We ran SevenNet-0 (machine-learned potential) on Hg7STe6 [R-3m, #166] and found that its softest optical mode frequency at q = 0 (negative if unstable) is -142.1 1/cm.
When V6Mn4CoPd [I4/mmm, #139] is calculated with PBEsol+DMFT, the maximum long-time d-shell magnetic moment in the paramagnetic phase is 0.913 Bohr magnetons, the max. d-shell μ_inst is 2.024 Bohr magnetons and the mass enhancement m*/m is 1.800.
When La2Fe2Al2C [C2/m, #12] is calculated with MS-PBEl, the volume is 18.8 Å³ per atom.
We ran LDA+SOC on Ga3PAs2 [P3m1, #156] and found that its computed lowest direct bandgap is 0.561 eV.
We ran MACE-MPA-0 (machine-learned potential) on Sr2PbO4 [P21/m, #11] (remark: without LO-TO splitting) and found that its highest phonon wavenumber at q = 0 (without LO–TO splitting) is 616 1/cm.
In the lab, unstrained MgTiO3 (geikielite (hexagonal), R-3) shows a refractive index of 2.19 (mean index). When geikielite (MgTiO3) (ε = -4.5% along [0001], all other strain components zero) is calculated with HSE06+BSE, the binding energy of the lowest zero-momentum exciton is 0.913 eV, the E_opt (first bright exciton) is 4.438 eV and the n_BSE(589 nm) is 2.255.
When Y6InBiC2 [Fm-3m, #225] is calculated with AM05, the computed band-gap energy is 0.00 eV.
We ran GGA-PBEsol on Ca3Zn3BiAs2H3 [R3, #146] and found that its bulk modulus B_0 is 54 GPa.
We ran GGA-PBEsol on Al3BP3Sb [P3m1] and found that its density of states within about 0.2 eV of the Fermi energy is 0.152 states/eV per atom.
When Sn4Si3C [P3m1, #156] (+2.25% biaxial (0001) strain at constant perpendicular cell length) is calculated with MACE-MPA-0 (machine-learned potential), the softest optical mode frequency at q = 0 (negative if unstable) is 43.80 1/cm.
We ran SevenNet-l3i5 (machine-learned potential) on Ca2YAgSe4 [P2/m, #10] and found that its enthalpy of formation is -1.58 eV per atom.
We ran LDA on Ta2WTi [Fm-3m, #225] (lattice parameters set to Ta2WRu values) (remark: doubtful) and found that its mean Fermi speed is 5.218 10⁵ m/s.
We ran r²SCAN on Cd4ZnS5 [R3m, #160] and found that its hole conductivity effective mass (directional harmonic mean) is 0.389 m_e.
We ran LDA on Al5As3Sb2 [R3m, #160] and found that its hole conductivity effective mass (directional harmonic mean) is 0.212 m_e.
When KSeO2F [P21/m, #11] (ε = +1.6% along [100], all other strain components zero) is calculated with r²SCAN, the softest optical mode frequency at q = 0 (negative if unstable) is 47.48 1/cm.
When YAuSe2 [R-3m, #166] is calculated with PET-OMat-S (machine-learned potential) (remark: without LO-TO splitting), the highest phonon wavenumber at q = 0 (without LO–TO splitting) is 241 1/cm.